We ran HSE06 on r2SCAN geometries on an In atom (bonded to 5 O; 2.50 Å from the defect) (the higher in coupling of 2 such) at an O vacancy holding two H (charge +2; as one H on metal and a hydroxyl; the missing O was bonded to 2 In and 1 Zn; nearest metals In at 2.1 Å, Zn at 2.1 Å, In at 2.2 Å, Ga at 2.9 Å and Zn at 3.4 Å) in amorphous InGaZnO4 (cooled at 3 K/ps) (remark: such values missed their lab check, which had only other elements; a learned potential made the glass) and found that its ¹¹⁵In nuclear quadrupole coupling constant (C_Q) is 421 MHz.